Simulation summary

With DFT-r2SCAN, we obtain for BaAl4 (space group #139) a density of 3.45 g/cc, a decomposition energy (negative if stable) of -105 meV atom⁻¹, a cohesive energy (E_coh) of 3.56 eV/atom and a density of states at the Fermi level of 0.23 per eV per atom. In experiments on it, the density is 3.54 g/cm³ (X-ray density).
Calculations on Y3CBi (space group #221) with DFT-r2SCAN yield a density of 6.82 g/cc, a decomposition energy (negative if stable) of 22 meV atom⁻¹, a cohesive energy (E_coh) of 5.14 eV/atom and a density of states at the Fermi level of 0.59 per eV per atom.
With DFT-r2SCAN, we obtain for CaAl12 (space group #139) a density of 2.64 g/cc, a decomposition energy (negative if stable) of 39 meV atom⁻¹, a cohesive energy (E_coh) of 3.53 eV/atom and a density of states at the Fermi level of 0.39 per eV per atom.
With DFT-r2SCAN, we obtain for uranium tetraaluminide (UAl4) (space group #74) a density of 6.04 g/cc, a decomposition energy (negative if stable) of -2 meV atom⁻¹, a cohesive energy (E_coh) of 4.20 eV/atom and a density of states at the Fermi level of 0.33 per eV per atom. In the lab, it shows a density of 6.06 g/cm³ (orthorhombic).
Calculations on Sr(SH)Br (space group #186) with r2SCAN+rVV10 yield a density of 3.21 g/cc, a decomposition energy (negative if stable) of 38 meV atom⁻¹ and a cohesive energy (E_coh) of 3.76 eV/atom.
Calculations on FeWN2 (space group P63/mmc) with DFT-r2SCAN yield a density of 11.33 g/cc, a decomposition energy (negative if stable) of -9 meV atom⁻¹, a cohesive energy (E_coh) of 5.95 eV/atom and a density of states at the Fermi level of 0.34 per eV per atom.
With r2SCAN+rVV10, we obtain for Mg2Ag5Sn (space group P4/mmm) a density of 8.13 g/cc, a decomposition energy (negative if stable) of 11 meV atom⁻¹, a cohesive energy (E_coh) of 2.98 eV/atom and a density of states at the Fermi level of 0.26 per eV per atom.
With DFT-r2SCAN, we obtain for K24Ag7TiF48 (space group #2) a density of 3.33 g/cc, a decomposition energy (negative if stable) of 1 meV atom⁻¹ and a cohesive energy (E_coh) of 3.60 eV/atom.
Calculations on actinium oxide (Ac2O3) (space group #164) with DFT-r2SCAN yield a density of 9.09 g/cc, a decomposition energy (negative if stable) of -464 meV atom⁻¹ and a cohesive energy (E_coh) of 6.71 eV/atom. In the lab, it shows a density of 9.19 g/cm³ (hexagonal La2O3 type, X-ray diffraction).
Calculations on Ga5As3Te3 (space group #25) with DFT-r2SCAN yield a density of 5.43 g/cc, a decomposition energy (negative if stable) of 19 meV atom⁻¹, a cohesive energy (E_coh) of 3.10 eV/atom and a density of states at the Fermi level of 0.01 per eV per atom.
Calculations on TiV2O7 (space group #205) with DFT-r2SCAN yield a density of 2.77 g/cc, a decomposition energy (negative if stable) of -20 meV atom⁻¹ and a cohesive energy (E_coh) of 6.14 eV/atom.
Calculations on jacobsite (manganese ferrite) with r2SCAN+U yield a density of 4.93 g/cc and a decomposition energy (negative if stable) of -39 meV atom⁻¹. When it is measured, the density is 4.87 g/cm³ (spinel, X-ray density).
Calculations on In2Ir2O7 (space group Fd-3m) with r2SCAN+rVV10 yield a density of 9.71 g/cc, a decomposition energy (negative if stable) of 38 meV atom⁻¹, a cohesive energy (E_coh) of 5.04 eV/atom and a density of states at the Fermi level of 0.37 per eV per atom.
Calculations on SrCaTi2O6 (space group #26) with DFT-r2SCAN yield a density of 4.57 g/cc, a decomposition energy (negative if stable) of 13 meV atom⁻¹ and a cohesive energy (E_coh) of 6.47 eV/atom.
With DFT-PBEsol, we obtain for UNbC2 (space group R-3m) a density of 11.76 g/cc, a decomposition energy (negative if stable) of -71 meV atom⁻¹ and a density of states at the Fermi level of 0.86 per eV per atom.
With DFT-r2SCAN, we obtain for Ba4Ag4Si2Te9 (space group Pbam) a density of 5.87 g/cc, a decomposition energy (negative if stable) of -24 meV atom⁻¹ and a cohesive energy (E_coh) of 3.61 eV/atom.
Calculations on CaHf4N6 (space group #12) with DFT-r2SCAN yield a density of 9.73 g/cc, a decomposition energy (negative if stable) of 87 meV atom⁻¹ and a cohesive energy (E_coh) of 6.89 eV/atom.
Calculations on Co47Ga16Sb (space group Fmm2) with DFT-r2SCAN yield a density of 8.94 g/cc, a decomposition energy (negative if stable) of 28 meV atom⁻¹, a cohesive energy (E_coh) of 4.29 eV/atom and a density of states at the Fermi level of 0.60 per eV per atom.
Calculations on Mg3Nb6O11 (space group #164) with DFT-r2SCAN yield a density of 5.66 g/cc, a decomposition energy (negative if stable) of -18 meV atom⁻¹ and a cohesive energy (E_coh) of 6.43 eV/atom.
Calculations on Sc2SeS2 (space group #12) with DFT-r2SCAN yield a density of 3.47 g/cc, a decomposition energy (negative if stable) of 5 meV atom⁻¹ and a cohesive energy (E_coh) of 5.42 eV/atom.
With r2SCAN+rVV10, we obtain for Sr2Sc2(B2O5)(BO3)2 (space group #2) a density of 3.69 g/cc, a decomposition energy (negative if stable) of 10 meV atom⁻¹ and a cohesive energy (E_coh) of 6.84 eV/atom.
With DFT-r2SCAN, we obtain for TiTaC (space group #62) a density of 9.92 g/cc, a decomposition energy (negative if stable) of 10 meV atom⁻¹, a cohesive energy (E_coh) of 7.48 eV/atom and a density of states at the Fermi level of 0.48 per eV per atom.
Calculations on Ni4Cu3Si (space group #139) with DFT-r2SCAN yield a density of 8.72 g/cc, a decomposition energy (negative if stable) of 53 meV atom⁻¹, a cohesive energy (E_coh) of 4.54 eV/atom and a density of states at the Fermi level of 0.39 per eV per atom.
Calculations on La2Ni2Au (space group #65) with DFT-r2SCAN yield a density of 9.18 g/cc, a decomposition energy (negative if stable) of 11 meV atom⁻¹, a cohesive energy (E_coh) of 4.62 eV/atom and a density of states at the Fermi level of 0.75 per eV per atom.